First-principles data

* Mn4GaSb [P-6m2]: r2SCAN volume 16.0 Å³/atom
* CuBeO$_2$ [P4$_2$/mmc]: r²SCAN+U bulk modulus 194 GPa
* (116) LaMnSiB$_3$ surface [I4/mmm]: r2SCAN surface energy 1.49 J/m2
* Ga$_2$TiS$_5$ [P2$_1$/c]: r²SCAN+rVV10 density 3.34 g/cm³, energy above competing phases 99 meV/atom, cohesive energy 4.27 eV/atom